AlW (Fd-3m, No. 227)
functional: LDA
lowest optical-branch frequency at the BZ center (negative for an imaginary mode): 152.1 1/cm

ScTa3Ag4 (I4mm)
functional: HSE06
lowest optical-branch frequency at the BZ center (negative for an imaginary mode): 70.43 1/cm

CaCrF<sub>6</sub> (R-3, No. 148)
functional: PBEsol
lowest optical-branch frequency at the BZ center (negative for an imaginary mode): 51.42 1/cm

CCuLa<sub>2</sub>Ni (P4/mmm, No. 123)
functional: PBEsol
lowest optical-branch frequency at the BZ center (negative for an imaginary mode): 24.68 1/cm

Co<sub>4</sub>MoTi<sub>5</sub> (P4/mmm, No. 123), (110)-plane biaxial strain: -0.75%
functional: PBEsol
lowest optical-branch frequency at the BZ center (negative for an imaginary mode): 58.86 1/cm

Hf<sub>2</sub>InMo (P4/mmm, No. 123), pressure: 2 GPa
functional: PET-OMat-S (machine-learned potential)
lowest optical-branch frequency at the BZ center (negative for an imaginary mode): 86.69 1/cm

Pb<sub>3</sub>S<sub>5</sub>SeSn<sub>3</sub> (Cm, No. 8), ε<sub>biax</sub> = +1.5% in the (100) plane, all other strains zero
functional: MACE-MPA-0 (machine-learned potential)
lowest optical-branch frequency at the BZ center (negative for an imaginary mode): 34.63 1/cm

N<sub>2</sub>TiY (R-3m, No. 166)
functional: HSE03
lowest optical-branch frequency at the BZ center (negative for an imaginary mode): 173.6 1/cm

SnPbGe2Te6 (P312)
functional: LDA
lowest optical-branch frequency at the BZ center (negative for an imaginary mode): 11.87 1/cm

AgBSe<sub>2</sub> (I-42d, No. 122)
functional: PET-OMAD-S (machine-learned potential)
lowest optical-branch frequency at the BZ center (negative for an imaginary mode): 16.93 1/cm

Ag<sub>2</sub>RuW (I-4m2, No. 119)
functional: HSE12s
lowest optical-branch frequency at the BZ center (negative for an imaginary mode): 93.66 1/cm

AsS<sub>2</sub>Sc (P1, No. 1)
functional: PBEsol
lowest optical-branch frequency at the BZ center (negative for an imaginary mode): 64.53 1/cm

FeIr<sub>2</sub>Rh (I-4m2, No. 119), pressure: 2 GPa
functional: PET-OMat-S (machine-learned potential)
lowest optical-branch frequency at the BZ center (negative for an imaginary mode): 137.7 1/cm

ordered Ge<sub>0.5</sub>Si<sub>0.5</sub>C (P-4m2, No. 115), pressure: 8 GPa
functional: r2SCAN
lowest optical-branch frequency at the BZ center (negative for an imaginary mode): 294.1 1/cm
mean phonon thermal conductivity κ<sub>ph</sub> at a temperature of 300 K: 270.1 W/(m K)
lattice thermal conductivity perpendicular to the c axis at room temperature: 293.1 W/(m K)
lattice contribution to the c-axis thermal conductivity at room temperature: 224.2 W/(m K)
κ<sub>l</sub>,avg (300 K, no isotope scattering): 440.8 W/(m K)

CdSb<sub>2</sub> (Pna2<sub>1</sub>, No. 33)
functional: r2SCAN
lowest optical-branch frequency at the BZ center (negative for an imaginary mode): 30.97 1/cm
mean phonon thermal conductivity κ<sub>ph</sub> at a temperature of 300 K: 3.386 W/(m K)
κ<sub>l</sub>,avg (300 K, no isotope scattering): 3.402 W/(m K)

hcp elemental silver, shear strain of +2.25% between the [11-20] and [0001] directions
functional: LDA
lowest optical-branch frequency at the BZ center (negative for an imaginary mode): 70.17 1/cm